Calculated properties

Within HSE06 hybrid DFT, a Si atom (bonded to 4 O at 1.60 to 1.62 Å; 5.7 Å into the amorphous SiO2 from the interface) in a stack of crystalline Si(001) with a nitrided SiO<sub>2</sub> overlayer (remark: one small model of the interface) is found to have an IAO-derived net atomic charge q(Si) in the ground state of 1.85 e.